Simulation summary

## hexagonal CeMgPd (#189)
DFT-r2SCAN results
reflectivity at 450 nm: 46 %
reflectivity at 550 nm: 53 %
reflectivity at 633 nm: 62 %
reflectivity at 650 nm: 63 %

## ZrMnSb (Pnma)
r2SCAN with spin–orbit coupling results
Mn orbital moment for magnetization along the b axis: 0.031 Bohr magnetons
m_orb(Zr) for M ∥ c: 0.005 Bohr magnetons
m_orb(Mn) for M ∥ c: 0.032 Bohr magnetons